Calculated properties

α-Al2O3, (Ca_Al + v_Al) complex
functional: DFT-HSE06
remark: Ca_Al–v_Al(+1) can rearrange into a lower defect; a lower state of Ca_Al–v_Al(+1) may be missing; Ca_Al–v_Al can rearrange into a lower defect; the host may rearrange around v_Al(+1); v_Al can rearrange into a lower defect
binding energy of the complex (Ca_Al[0] + v_Al[+] -> (Ca_Al-v_Al)[+], energy cost of separating the pair): 1.78 eV